crystal  symmetry  method  mixing enthalpy with respect to Ibam BeBr₂ and Ibam BeI₂ [meV/atom]
BeIBr  Ima2  SevenNet-l3i5+D3(BJ) (machine-learned potential)  3.597